Calculated properties

When a single Sb adatom at a triangular-microfacet step edge (B step) on the (111) face of Ir is calculated with transition-state theory on r2SCAN+rVV10 (remark: this method missed its lab check on barriers; the program warned about an electronic state), the periphery-diffusion hopping rate per path along the foot of the step at 25 °C is 3.1 s⁻¹, the periphery-diffusion hopping rate per path along the foot of the step at 100 °C is 690 s⁻¹, the periphery-diffusion hopping rate per path along the foot of the step at 250 °C is 320000 s⁻¹ and the periphery-diffusion hopping rate per path along the foot of the step at 400 °C is 9.8e+06 s⁻¹.

We ran transition-state theory on RPBE with r2SCAN+rVV10's prefactor on a single In adatom at a triangular-microfacet step edge (B step) on the (111) face of Au (remark: the same calculation in r2SCAN+rVV10 missed its lab check on barriers; only a scale, as the barrier is under 3 kT) and found that its periphery-diffusion hopping rate per path along the foot of the step at 100 °C is 1.2e+11 s⁻¹, its periphery-diffusion hopping rate per path along the foot of the step at 250 °C is 2.4e+11 s⁻¹ and its periphery-diffusion hopping rate per path along the foot of the step at 400 °C is 3.7e+11 s⁻¹.

We ran transition-state theory on PBEsol with r2SCAN+rVV10's prefactor on a single Mo adatom at a type-A step edge (square microfacet) of Ag(111) (remark: the same calculation in r2SCAN+rVV10 missed its lab check on barriers; the adatom is metastable, as it's lower once it enters or rearranges the surface) and found that its periphery-diffusion hopping rate per path along the foot of the step at 25 °C is 1.5e+06 s⁻¹, its periphery-diffusion hopping rate per path along the foot of the step at 100 °C is 2.7e+07 s⁻¹, its periphery-diffusion hopping rate per path along the foot of the step at 250 °C is 7.1e+08 s⁻¹ and its periphery-diffusion hopping rate per path along the foot of the step at 400 °C is 4.4e+09 s⁻¹.

When a single Pt adatom at a triangular-microfacet step edge (B step) on the (0001) face of Mg is calculated with transition-state theory on PBEsol with r2SCAN+rVV10's prefactor (remark: the same calculation in r2SCAN+rVV10 missed its lab check on barriers; the adatom is metastable, as it's lower once it enters or rearranges the surface), the periphery-diffusion hopping rate per path along the foot of the step at 25 °C is 4300 s⁻¹, the periphery-diffusion hopping rate per path along the foot of the step at 100 °C is 240000 s⁻¹, the periphery-diffusion hopping rate per path along the foot of the step at 250 °C is 2.3e+07 s⁻¹ and the periphery-diffusion hopping rate per path along the foot of the step at 400 °C is 2.8e+08 s⁻¹.

We ran transition-state theory on PBEsol on a Mg monomer at a close-packed step on Ta(110) (remark: the same calculation in r2SCAN+rVV10 missed its lab check on barriers) and found that its periphery-diffusion hopping rate per path along the foot of the step at 25 °C is 8.3e+09 s⁻¹, its periphery-diffusion hopping rate per path along the foot of the step at 100 °C is 2.6e+10 s⁻¹ and its periphery-diffusion hopping rate per path along the foot of the step at 250 °C is 9.6e+10 s⁻¹.

When a single Zn adatom at an A step (with a square microfacet) of Hf(0001) is calculated with transition-state theory on r2SCAN+rVV10 with PBEsol's prefactor (remark: this method missed its lab check on barriers; the slab's magnetism may be an artefact), the periphery-diffusion hopping rate per path along the foot of the step at 25 °C is 140000 s⁻¹, the periphery-diffusion hopping rate per path along the foot of the step at 100 °C is 4.2e+06 s⁻¹, the periphery-diffusion hopping rate per path along the foot of the step at 250 °C is 2.1e+08 s⁻¹ and the periphery-diffusion hopping rate per path along the foot of the step at 400 °C is 1.8e+09 s⁻¹.

We ran transition-state theory on r2SCAN+rVV10 with PBEsol's prefactor on a single adsorbed Ru atom at a B step on Ru(0001) with a triangular microfacet and an ordered Ni in every third edge site (remark: this method missed its lab check on barriers; the program warned about an electronic state; functionals disagree on its spin; the slab's magnetism may be an artefact; the added element's arrangement is assumed) and found that its periphery-diffusion hopping rate per path along the foot of the step at 25 °C is 51 s⁻¹, its periphery-diffusion hopping rate per path along the foot of the step at 100 °C is 6400 s⁻¹, its periphery-diffusion hopping rate per path along the foot of the step at 250 °C is 1.6e+06 s⁻¹ and its periphery-diffusion hopping rate per path along the foot of the step at 400 °C is 3.3e+07 s⁻¹.

We ran transition-state theory on r2SCAN+rVV10 with PBEsol's prefactor on a single Zr adatom at an A step (with a square microfacet) of Pd(111) (remark: this method missed its lab check on barriers; the adatom is metastable, as it's lower once it enters or rearranges the surface; the slab's magnetism may be an artefact) and found that its periphery-diffusion hopping rate per path along the foot of the step at 25 °C is 1500 s⁻¹, its periphery-diffusion hopping rate per path along the foot of the step at 100 °C is 110000 s⁻¹, its periphery-diffusion hopping rate per path along the foot of the step at 250 °C is 1.6e+07 s⁻¹ and its periphery-diffusion hopping rate per path along the foot of the step at 400 °C is 2.5e+08 s⁻¹.